[DFT (r2SCAN)] amorphous InGaZnO4 (cooled at 3 K/ps), Ga atom (bonded to 4 O; 3.50 Å from the defect) at an O vacancy (charge +2; the missing O was bonded to 2 In, 1 Ga and 1 Zn; nearest metals In at 2.4 Å, In at 2.5 Å, Zn at 2.5 Å, Ga at 2.9 Å and Ga at 3.4 Å) (remark: not checked against measurements; a learned potential made the glass; without the cell's charged background, about 0.2 eV higher per unit of positive charge; with the core hole its sign may differ): Ga 1s binding energy shift in the initial-state approximation, relative to the Ga mean in the pristine film = 0.10 eV, initial-state contribution to the Ga 1s binding energy shift, referenced to the same atom with no defect present = 0.07 eV